Computed values

| crystal | symmetry | system | functional | remark | result |
|---|---|---|---|---|---|
| orthorhombic perovskite barium titanate | - | Cl substitutional on O, 4e (0.5, 0.24, 0.27) | DD-RSH-CAM | further charges may be stable; By its imaginary polar vibration the perfect crystal would distort at 0 K, and these numbers are for the undistorted form | classical activation barrier to radiationless hole capture at a centre of charge 0 1.31 eV; PL peak position for radiative hole capture by the 0 charge state 2.56 eV |
| MgZn2N2 | No. 164 | Fe substitutional on Mg | r2SCAN with HSE06 band edges | further charges may be stable | classical activation barrier to radiationless hole capture at a centre of charge 0 0.29 eV |
| TiSn9O20 | No. 12 | Nb substitutional on Ti | r2SCAN with HSE06 band edges | further charges may be stable; Its formation energy is below zero at every Fermi level, so either the crystal takes up this defect in bulk, or a competing phase that would limit it isn't listed | classical activation barrier to radiationless hole capture at a centre of charge 0 1.48 eV |